Computed values

the RPA on formation and cohesion (on PBEsol's orbitals) predicts that MgMoN2 [P63/mmc] has a formation energy by the RPA of -0.94 eV per atom and a cohesive energy by the RPA of 5.29 eV per atom.
the RPA on formation and cohesion (on PBEsol's orbitals) gives Heusler InNi₂Mg (remark: from fcc In) a formation energy by the RPA of -0.22 eV per atom.